Computed values

At the PBEsol on r²SCAN geometries level, an additional boron atom in the amorphous Ta50N32O18 matrix (optimized from starting points in the largest free-volume pockets, avg. over sites) (remark: not checked against measurements; a learned potential made the glass; the glass settled further at some sites) shows a solution energy relative to bulk B of 0.09 eV.
According to RPBE on r²SCAN geometries, Ca dissolved in TiC (Fm-3m, No. 225) (element-rich limits at μ_i = μ_i(pure element) or where a vacancy formation energy reaches zero, other compounds neglected) (remark: the same calculation in r2SCAN missed its lab check; this route is in doubt) has an equilibrium activation energy for diffusion by the Ti vacancy mechanism, relative to its most stable site (Ti-rich limit) of 6.69 eV and an activation energy for Ti-vacancy-mediated diffusion at equilibrium under C-rich conditions, referenced to the most stable site of 6.19 eV.
At the PBEsol at r²SCAN's lattice level, C on As's site next to Si on Ga's site in zinc-blende GaAs (F-43m) (charge 0, C3v symmetry) shows a C–Si bond length at the defect (64-site supercell, single k-point) of 1.919 Å.
According to r²SCAN-D4//ωB97X-D3(BJ), the reaction of SiF(OH)3 with H2O to form Si(OH)4 and HF in the gas phase (remark: the same calculation in ωB97M-V missed its lab check on activation energies) has a 298 K activation enthalpy for the singlet channel measured from the separated-reactant asymptote of 83.2 kJ mol⁻¹.
At the r²SCAN+rVV10 level, a C atom (bonded to O and 2 C; one of 2 alike) of intact adsorbed acetylacetone (enol) on fluorinated monoclinic HfO2(001), with 7.6 bridging F per nm² (coverage 0.95 per nm²) (remark: one of several forms of this termination; the surface is metastable, as it has a lower form) shows a length of the C–O bond of 1.31 Å, a shortest C–C bond length of 1.38 Å, a largest bonded C–C distance of 1.48 Å and a vertical distance above the highest heavy atom of the adsorbate-free surface of 2.5 Å.
At the PBE0-D3(BJ) on r²SCAN+rVV10 geometries level, the reaction Si-C + HBr → Si-Br + H-C of one molecule with one Si-C bond in Si32C16O48H32 model of organosilicate glass (SiCOH) in which one bridge in four is CH2 (site-averaged over 3 representative bonds) (remark: the same calculation in r2SCAN+rVV10 missed its lab check on reaction energies; the glass is a bond-switching model) shows a reaction energy relative to the gas-phase molecule and the pristine glass (negative = exothermic) of 0.25 eV.
At the r²SCAN molecular dynamics level, a lattice Ga atom given an initial recoil energy in GaN (P6_3mc, No. 186) (wurtzite (B4), 4-fold coordinated by N, 192-atom box at 0 K, initial momentum tilted about 3° from [11-20] and 33° from the bond vector toward a neighbor, with the Ga atom 3.2 Å ahead lying 0.2 Å off the recoil axis) (remark: the pseudopotentials are a few % off in the closest collision) shows a maximum kinetic energy of any atom other than the PKA at a recoil energy of 67.5 eV of 30.9 eV and a maximum kinetic energy of any atom other than the PKA at a recoil energy of 74 eV of 35.2 eV.
According to HSE06-D3(BJ)//r²SCAN+rVV10, the reaction O-H* + InCl3 → O-InCl2* + HCl (first ligand exchange) on amorphous InGaZnO4 surface with 6.9 OH groups per square nanometer (cell area 1.16 nm²) (remark: not checked against measurements; a more strongly bound state lies off this path; one patch of a glass that a learned potential made; the gas binds more strongly elsewhere, from where a barrier would be higher) has an E_ads before reaction (negative = bound) of -2.31 eV.
At the r²SCAN+rVV10//rev-vdW-DF2 level, the reaction Co(acac)2(g) + 2 SiH4(g) → CoSi2(s) + 2 CH3CCH(g) + 2 HCHO(g) + 2 CO(g) + 5 H2(g) (acac: acetylacetonate) (remark: this method missed its lab check, putting depositions too far uphill) shows an electronic energy of reaction of 7.98 eV, a thermodynamic driving force as ΔG of reaction at 200 °C, each gas at 1 bar of 1.61 eV, a thermodynamic driving force as ΔG of reaction at 300 °C, each gas at 1 bar of 0.47 eV and a thermodynamic driving force as ΔG of reaction at 400 °C, each gas at 1 bar of -0.69 eV.
At the RPBE on r²SCAN geometries level, the point defect Ni_Pd in Pd2Si (P-62m, No. 189) (energetically preferred site among the inequivalent ones) (remark: not checked against measurements) shows a defect formation energy of dissolved Ni, chemical potentials fixed by bulk Ni and bulk Pd of 0.27 eV.
According to DD-PBE0 on HSE06 geometries, a nearest-neighbor Y_Al–Ca_Al pair in 2H-AlN (defect charge +1, total spin 1, approximate point group Cs) has a spin population summed over all Al atoms of -0.01 electrons, a spin population summed over all Ca atoms of 0.10 electrons, a spin population summed over all N atoms of 1.91 electrons and a spin population summed over all Y atoms of 0.00 electrons.
According to DFT (r2SCAN), a Ga atom (bonded to 5 O; 3.98 Å from the defect) at an O vacancy holding one H (charge +1; as H on metal; the missing O was bonded to 2 In, 1 Ga and 1 Zn; nearest metals Ga at 1.8 Å, Zn at 2.1 Å, In at 2.2 Å, In at 2.5 Å and In at 3.4 Å) in amorphous 3:2:1 indium-gallium-zinc oxide (remark: not checked against measurements; a learned potential made the glass; without the cell's charged background, about 0.2 eV higher per unit of positive charge; with the core hole its sign may differ) has a Ga 1s XPS binding energy shift (initial-state approximation) referenced to the mean of all Ga sites in the defect-free film of -0.10 eV and an initial-state gallium 1s core-electron binding energy minus that of the same atom without the defect of 0.01 eV.
According to DFT (r2SCAN), vacancy-mediated migration of Ca in AuAl2 (Fm-3m, No. 225) (replacing aluminum, with an aluminum-site vacancy as its partner) (remark: this method missed its lab check; may not be converged with the cell's size) has an E_a for diffusion at constant c_v of 0.48 eV.
At the LAK on r²SCAN geometries level, a Ga atom (bonded to 4 O; 3.47 Å from the defect) at an O vacancy holding one H (charge -1; as H on metal; the missing O was bonded to 2 Ga and 1 Zn; nearest metals Ga at 1.5 Å, Ga at 1.6 Å, Zn at 2.0 Å, Ga at 3.5 Å and Zn at 3.5 Å) in amorphous In-Ga-Zn oxide (In:Ga:Zn = 1:3:2) (remark: such values missed their lab check; a learned potential made the glass; metals trap two of the electrons, and in HSE06 such forms are almost never as stable as charge +1) shows a C_Q(⁷¹Ga) of 16.7 MHz.
At the rev-vdW-DF2 level, iridium acetylacetonate Ir(acac)3 on iridium (211) precovered with silicon at 2.2 atoms/nm² (1.82 nm² cell, acac: acetylacetonate) shows a total net Bader charge summed over the adsorbate atoms of -0.60 e, a ΔΦ (after minus before adsorption) of -1.62 eV and an ω_max of the adsorbate (harmonic) of 3113 cm^-1.
According to transition-state theory on PBEsol with r²SCAN+rVV10's prefactor, an iron adatom on magnesium (0001) (remark: the same calculation in r2SCAN+rVV10 missed its lab check on barriers; only a scale, as the barrier is under 3 kT) has a Γ_hop per path in the easiest direction at 25 °C of 1.4e+11 s⁻¹, a Γ_hop per path in the easiest direction at 100 °C of 2.3e+11 s⁻¹, a Γ_hop per path in the easiest direction at 250 °C of 4e+11 s⁻¹ and a Γ_hop per path in the easiest direction at 400 °C of 5.4e+11 s⁻¹.